First-principles data

Calculations on aluminium sulphide(100) surface (space group C2/m) (14.9 Å thick) with HSE yield a mean distance to the nearest neighbour of 2.273 Å, a distance between the film's outermost nuclei of 12.81 Å and a shortest distance between two atoms of 2.215 Å.

Calculations on the (010) surface of dirhodium trioxide(II) (10.3 Å thick) with r²SCAN yield a mean distance to the nearest neighbour of 1.983 Å, a distance between the film's outermost nuclei of 9.636 Å and a shortest distance between two atoms of 1.867 Å.

With r²SCAN, we obtain for orthorhombic ruthenium diboride(100) surface (14.3 Å thick) a mean distance to the nearest neighbour of 1.906 Å, a distance between the film's outermost nuclei of 12.75 Å and a shortest distance between two atoms of 1.708 Å.

With r²SCAN, we obtain for the (001) surface of Ag8Al3 (space group C2/m) (10.1 Å film) a mean distance to the nearest neighbour of 2.710 Å, a distance between the film's outermost nuclei of 9.005 Å and a shortest distance between two atoms of 2.661 Å.

Calculations on Cr2ZnC(11-20) surface (space group R-3m) (7.0 Å thick) with r²SCAN yield a mean distance to the nearest neighbour of 2.116 Å, a distance between the film's outermost nuclei of 5.898 Å and a shortest distance between two atoms of 1.936 Å.

With GGA-PBEsol, we obtain for a film, in (10-11) orientation, of Ni2AuIn4 (thickness: approx. 7 Å, indexing: ordered cell, substitution: Ag for outermost In) a mean distance to the nearest neighbour of 2.571 Å, a height between the outermost atoms of 5.526 Å and a distance from a replaced site to the nearest atom of the rest of the film of 2.545 Å.

With GGA-PBEsol, we obtain for a film, in (101) orientation, of MgZr2Au3 (t_film ≈ 12 Å, surface ∥ parent {301}_tet, Hg replacing the outermost Au) a mean distance to the nearest neighbour of 2.843 Å, a height between the outermost atoms of 11.35 Å and a distance from a replaced site to the nearest atom of the rest of the film of 2.958 Å.

Calculations on CaZnSn(001) surface (space group Pnma) (15.9 Å thick) with r²SCAN yield a mean distance to the nearest neighbour of 2.849 Å, a distance between the film's outermost nuclei of 14.99 Å and a shortest distance between two atoms of 2.644 Å.

Calculations on La2Ni2Ag(101) surface (space group P4/mbm) (6.8 Å thick) with r²SCAN yield a mean distance to the nearest neighbour of 2.548 Å, a distance between the film's outermost nuclei of 6.040 Å and a shortest distance between two atoms of 2.353 Å.

With r²SCAN, we obtain for Rh4InSn6(001) surface (space group I-42m) (14.5 Å thick) a mean distance to the nearest neighbour of 2.626 Å, a distance between the film's outermost nuclei of 13.63 Å and a shortest distance between two atoms of 2.529 Å.

With r²SCAN, we obtain for AISe(11-20) surface (space group P3m1) (4.3 Å thick) a mean distance to the nearest neighbour of 2.525 Å, a distance between the film's outermost nuclei of 3.164 Å and a shortest distance between two atoms of 2.507 Å.

With HSE, we obtain for RbCaSb(100) surface (space group P4/nmm) (10.7 Å thick) a mean distance to the nearest neighbour of 3.269 Å, a distance between the film's outermost nuclei of 7.903 Å and a shortest distance between two atoms of 3.022 Å.

With GGA-PBEsol, we obtain for a (001) film of NiSi (about 8 Å thick, with Co for the outermost Ni) a mean distance to the nearest neighbour of 2.243 Å, a height between the outermost atoms of 6.564 Å and a distance from a replaced site to the nearest atom of the rest of the film of 2.213 Å.

Calculations on pentamagnesium digallide(001) surface (space group C2/c) (6.8 Å thick) with GGA-PBEsol yield a mean distance to the nearest neighbour of 2.774 Å, a distance between the film's outermost nuclei of 5.196 Å and a shortest distance between two atoms of 2.733 Å.

Calculations on GeSiC(110) surface (space group I4_1md) (7.1 Å thick) with r²SCAN yield a mean distance to the nearest neighbour of 1.902 Å, a distance between the film's outermost nuclei of 6.275 Å and a shortest distance between two atoms of 1.801 Å.

Calculations on Mg4Ga2N(110) surface (space group I4_1/amd) (7.5 Å thick) with r²SCAN yield a mean distance to the nearest neighbour of 2.213 Å, a distance between the film's outermost nuclei of 6.357 Å and a shortest distance between two atoms of 1.979 Å.

With r2SCAN+D3(BJ), we obtain for a sheet of ScIBr (space group P21/m) (1 layer) a mean distance to the nearest neighbour of 2.798 Å, a height between the outermost atoms of 3.798 Å, a lattice constant a of 3.895 Å and a lattice constant b of 6.664 Å.

Calculations on Rh3Cu7(100) surface (space group C2/m) (12.9 Å thick) with r²SCAN yield a mean distance to the nearest neighbour of 2.523 Å, a distance between the film's outermost nuclei of 11.44 Å and a shortest distance between two atoms of 2.480 Å.

With r²SCAN, we obtain for the (010) surface of Mg3Ga2Al (space group Ibam) (14.2 Å film) a mean distance to the nearest neighbour of 2.743 Å, a distance between the film's outermost nuclei of 11.69 Å and a shortest distance between two atoms of 2.680 Å.

Calculations on the (110) surface of V4MoMn5 (space group P4/mmm) (6.0 Å film) with r²SCAN (remark: doubtful: the cells may be in different spin or electronic states, so their differences needn't come from the stated change) yield a mean distance to the nearest neighbour of 2.488 Å, a distance between the film's outermost nuclei of 4.526 Å and a shortest distance between two atoms of 2.461 Å.

Calculations on KNa2P(010) surface (space group Pmmn) (9.6 Å thick) with HSE yield a mean distance to the nearest neighbour of 3.024 Å, a distance between the film's outermost nuclei of 9.236 Å and a shortest distance between two atoms of 2.897 Å.

Calculations on Ca2Cr3O8(110) surface (space group C2/m) (15.3 Å thick) with GGA-PBEsol yield a mean distance to the nearest neighbour of 1.894 Å, a distance between the film's outermost nuclei of 14.16 Å and a shortest distance between two atoms of 1.654 Å.

Calculations on Ru2Co3Ni2(010) surface (space group Cm) (5.3 Å thick) with GGA-PBEsol yield a mean distance to the nearest neighbour of 2.437 Å, a distance between the film's outermost nuclei of 3.548 Å and a shortest distance between two atoms of 2.408 Å.

Calculations on YSc2Pd3(110) surface (space group P4/mmm) (7.1 Å thick) with r²SCAN yield a mean distance to the nearest neighbour of 2.769 Å, a distance between the film's outermost nuclei of 5.100 Å and a shortest distance between two atoms of 2.667 Å.

Calculations on AlSiP3(001) surface (space group Pnma) (6.1 Å thick) with r²SCAN yield a mean distance to the nearest neighbour of 2.263 Å, a distance between the film's outermost nuclei of 4.837 Å and a shortest distance between two atoms of 2.182 Å.

Calculations on CsTbS2(11-20) surface (space group R-3m) (4.1 Å thick) with GGA-PBEsol yield a mean distance to the nearest neighbour of 2.810 Å, a distance between the film's outermost nuclei of 2.755 Å and a shortest distance between two atoms of 2.583 Å.

With r²SCAN, we obtain for the (001) surface of Sr4RhPt (space group C2/c) (11.1 Å film) a mean distance to the nearest neighbour of 2.965 Å, a distance between the film's outermost nuclei of 9.884 Å and a shortest distance between two atoms of 2.764 Å.

With r²SCAN, we obtain for La3AuAg3(100) surface (space group Imm2) (5.6 Å thick) a mean distance to the nearest neighbour of 2.944 Å, a distance between the film's outermost nuclei of 3.916 Å and a shortest distance between two atoms of 2.774 Å.

With GGA-PBEsol, we obtain for a (100) film of MgLaIrGe2 (about 12 Å thick, with Y for the outermost La) a mean distance to the nearest neighbour of 2.616 Å, a height between the outermost atoms of 10.90 Å and a distance from a replaced site to the nearest atom of the rest of the film of 3.002 Å.

With r²SCAN, we obtain for the (001) surface of Ti3MoIr (space group Cmcm) (4.4 Å film) a mean distance to the nearest neighbour of 2.483 Å, a distance between the film's outermost nuclei of 2.097 Å and a shortest distance between two atoms of 2.434 Å.

Calculations on the (001) surface of ZnInGa (space group C2/m) (6.0 Å film) with GGA-PBEsol yield a mean distance to the nearest neighbour of 2.665 Å, a distance between the film's outermost nuclei of 4.767 Å and a shortest distance between two atoms of 2.594 Å.

With GGA-PBEsol, we obtain for a film, in (101) orientation, of Sr3Co2O4Cl2 (thickness ≈ 8 Å, Fe substituted for the outermost Co) a mean distance to the nearest neighbour of 2.255 Å, a height between the outermost atoms of 7.557 Å and a distance from a replaced site to the nearest atom of the rest of the film of 1.874 Å.